Simulation summary

| Crystal | Symmetry | System | Functional | Remark | Formation energy from the elements [eV atom⁻¹] |
|---|---|---|---|---|---|
| K8TiPbO8 | P1 | - | AM05 | - | -1.8 |
| CdCl2 (cadmium chloride) | R-3m | nanosheet, 1L | PBE+D3(BJ) | - | -1.2 |
| Si5CGe4 | R3m | - | DFT (PBEsol) | - | 0.3 |
| La2ScInO6 (lanthanum scandium indium oxide) | P2_1/c | - | WC | doubtful: it includes the strain energy of another functional's geometry | -3.1 |
| Nb4TaC5 | Amm2 | - | DFT (r2SCAN) | doubtful: it includes the strain energy of another functional's geometry | -0.3 |
| YFeNi4 intermetallic | P-6m2 | - | SevenNet-0 (machine-learned potential) | - | -0.3 |
| Zr2MoW3N6 | Cm | - | BLYP | doubtful: it includes the strain energy of another functional's geometry | -0.8 |
| GaIn5PSb4As | Cm | - | DFT (PBE) | - | -0.1 |
| W2CrMoO12 (tungsten chromium molybdenum oxide) | Pmm2 | - | DFT (PBEsol) | - | -1.9 |
| AgLi3C2O6 | P1 | - | DFT (PBE) | doubtful: it includes the strain energy of another functional's geometry | -1.6 |
| ZrSnS4 (zirconium tin sulfide) | C2/m | - | DFT (LDA) | doubtful: it includes the strain energy of another functional's geometry | -1.0 |
| stephanite (Ag5SbS4) | - | - | SevenNet-0 (machine-learned potential) | - | -0.1 |